First-principles data

crystal & space group & system & functional & remark & lattice thermal conductivity at 300 K (perpendicular to c) [W/(m K)] & lattice thermal conductivity at 300 K (along c) [W/(m K)] \\
\hline
4H-SiC & P63mc & In on C's site, 4H polytype, hexagonal (h) C site, charge +2, 3 unpaired electrons, no free-carrier scattering, 1e20 defects/cm³ & HSE06 (partly with r2SCAN force constants) + T-matrix and Boltzmann transport & the same calculation in r2SCAN missed its lab check on dopants that give free carriers; the defect's scattering is probably a little low; leaves out scattering by the defect's spin or reorientation; from a small supercell, whose images affect the defect strongly & 152 & 138 \\